[HSE06 hybrid DFT] O-vacancy defect near the interface between HfSiO4 and Si(001), 2.7 Å into the amorphous HfSiO4 from interface 1, the upper (001) face of Si against HfSiO4, total charge 0, reaction: the O vacancy + H2 → 2 H on its cations (remark: one path at one site in one model; an end point may not be fully relaxed; more than one step, with one saddle converged; not checked against measurements): ETS relative to neutral site + H2(g) = 0.88 eV